DFT (PBEsol) run on Mo (molybdenum) in No. 229, randomly distributed substitutional Mn on Mo sites, c = 3.0/100 per lattice site, FM starting guess finished: d_min(Mn–Mn) = 2.72 angstrom, smallest separation between any manganese atom and its nearest molybdenum neighbour = 2.65 angstrom, d_min(Mo–Mo) = 2.64 angstrom